When acac ligand fragmentation (acac* → CH3C(O)CHC(CH2)O* + H*) on Ru(10-15) (acac: acetylacetonate) is calculated with harmonic transition-state theory on RPBE//rev-vdW-DF2, the log10(kf/s⁻¹) at 200 °C is 5.2, the log10(kf/s⁻¹) at 300 °C is 6.5, the log10(kf/s⁻¹) at 400 °C is 7.5 and the log10 of the backward rate constant in site⁻¹ s⁻¹ at 300 °C and unit coverages is 7.0.
We ran harmonic transition-state theory on optB88-vdW//rev-vdW-DF2 on CCHCHCHCC(ads) → CCCHCHCC(ads) + H(ads) on the Mo(321) surface (remark: the same calculation in rev-vdW-DF2 missed its lab check on barriers) and found that its log10(kf/s⁻¹) at 200 °C is 4.4, its log10(kf/s⁻¹) at 300 °C is 5.9, its log10(kf/s⁻¹) at 400 °C is 7.1 and its log10 of the backward rate constant in site⁻¹ s⁻¹ at 300 °C and unit coverages is 2.9.